Computed values

At the DFT-r2SCAN level, MnRh3 (#221) shows a mean Bader charge (Mn) of 0.92 e and a mean Bader charge (Rh) of -0.31 e.